Computed values

Y2RuAgC [P4/mmm], Zr substituting for Y, 1 in 12 by r2SCAN+SOC → density of states within about 0.4 eV of the Fermi energy 0.422 states/eV per atom
L12-ordered Au3Cu by vdW-DF3-opt1 → density of states within about 0.4 eV of the Fermi energy 0.292 states/eV per atom
Hf3ZrN [Pm-3m], O substituting for N, 1 in 8 by optB88-vdW → density of states within about 0.4 eV of the Fermi energy 0.798 states/eV per atom
Zr4NbC5 [I4/mmm], niobium-site hafnium (Hf_Nb), sublattice concentration 1/5 by PBEsol → density of states within about 0.4 eV of the Fermi energy 0.212 states/eV per atom
Zr8In2C3N3 [P-3m1], neutral Zr-on-In antisite, 48-atom cell by PBEsol → density of states within about 0.4 eV of the Fermi energy 0.349 states/eV per atom
Mn3Fe8Si5 [Pm-3m] by HSE06 → density of states within about 0.4 eV of the Fermi energy 0.222 states/eV per atom, electron spin polarization in an energy window around E_F 66.56 %, largest local spin magnetic moment μ_spin 3.463 Bohr magnetons
Hf4Ti2CN5 [P1], neutral hafnium monovacancy (V_Hf) (site 2 of 4), 24 atoms/cell by r2SCAN → density of states within about 0.4 eV of the Fermi energy 0.270 states/eV per atom
MnFeB2 [Amm2], neutral antisite iron on the manganese sublattice (Fe_Mn), 24 atoms/cell by r2SCAN → density of states within about 0.4 eV of the Fermi energy 0.372 states/eV per atom, electron spin polarization in an energy window around E_F -23.62 %, net spin magnetic moment per cell 26.11 Bohr magnetons, largest local spin magnetic moment μ_spin 2.546 Bohr magnetons
Hf6PtIn2 [P-62m], neutral hafnium monovacancy (V_Hf) (14-fold site), 27 atoms/cell by r2SCAN → density of states within about 0.4 eV of the Fermi energy 0.855 states/eV per atom
Sr2AgGeSi2 [Fmmm] by PBEsol → density of states within about 0.4 eV of the Fermi energy 0.248 states/eV per atom
Sc4RuCu2Ga [R-3m], gallium-site tin (Sn_Ga), sublattice concentration 1/4 by PBEsol → density of states within about 0.4 eV of the Fermi energy 0.611 states/eV per atom
Pd4AuZn5 [P4/mmm] by PBEsol → density of states within about 0.4 eV of the Fermi energy 0.265 states/eV per atom
Ag3Sn [Cmcm] by r2SCAN (remark: doubtful) → density of states within about 0.4 eV of the Fermi energy 0.289 states/eV per atom
Mg4RhCu3 [P4/mmm] by HSE06 → density of states within about 0.4 eV of the Fermi energy 0.336 states/eV per atom
TaNb7As2P6 [Cm] by r2SCAN → density of states within about 0.4 eV of the Fermi energy 0.225 states/eV per atom
Zn2Ga3Al6 [R-3m], neutral aluminum monovacancy (V_Al) (next to 9 Al and 3 Zn), 44 atoms/cell by r2SCAN+SOC → density of states within about 0.4 eV of the Fermi energy 0.354 states/eV per atom